{"compound": "ScRhCuSi2 (scandium rhodium copper silicide)", "space_group": "F222", "method": "r2SCAN", "electronic DOS in a window of about ±0.4 eV centered on the Fermi energy [states/eV per atom]": 0.536}
{"compound": "Sr3PdAs4 (strontium palladium arsenide)", "space_group": "Immm", "system": "+2.4% biaxial strain in the (001) plane", "method": "HSE06", "strain energy E_s [meV atom⁻¹]": 8.993, "half-trace of the in-plane stress tensor (compression negative) [GPa]": 2.154}